formula; system; functional; remark; charge state at the electrode's Fermi level [e]; number of Bader electrons that the electrode gains from the defect; length of the Cl atom's shortest bond, to Al [Å]; Bader charge of the Cl atom [e]
substitutional Cl at the O site in amorphous Al2O3 between two Ru(0001) electrodes; 8.4 angstrom from the electrode's outer atomic plane at interface no. 1, inside non-crystalline Al2O3, bonding partners 3 Al, 10.5×10¹³ per square centimetre; DFT-HSE06; "one site in one model; includes another atom's leaving its site; run without spin"; 1; 0.35; 2.250; -0.85